Calculated properties

With r²SCAN, we obtain for the Σ61 (11 1 0)[001] symmetric tilt grain boundary in bcc W (remark: this method missed its lab check) an excess energy of the grain boundary per unit area of 1.795 J m-2 and an areal excess volume of 0.16 Å. With r²SCAN, we obtain for the Σ29 (423)[11-2] symmetric tilt grain boundary in diamond-cubic Si (remark: not checked against measurements) an excess energy of the grain boundary per unit area of 0.788 J m-2 and a volume expansion per unit grain boundary area of 0.16 Å. With r²SCAN, we obtain for the Σ11 (113)[1-10] symmetric tilt grain boundary in CsCl-type RhAl (remark: not checked against measurements) an excess energy of the grain boundary per unit area of 1.49 J m-2 and an areal excess volume of 0.40 Å. Calculations on the Σ13 (510)[001] symmetric tilt grain boundary in CsCl-type RuAl with PBEsol (remark: not checked against measurements) yield an excess energy of the grain boundary per unit area of 1.444 J m-2.